Calculated properties

Q: What does PBEsol give for Li9Cu5Si5 in I-4?
A: The magnetic moment per atom is 0.0 μB per atom.